First-principles data

Crystal  Case  Functional  Remark  Adsorption energy, negative when adsorption is favourable [eV]
Ti(C5Me5)(OMe)3 adsorbed on α-cristobalite SiO2(101) with 4.9 single silanols per nm²  coverage 0.61 per nm², intact  HSE06-D3//r2SCAN+rVV10  the same calculation in r2SCAN+rVV10 missed its lab check  -1.33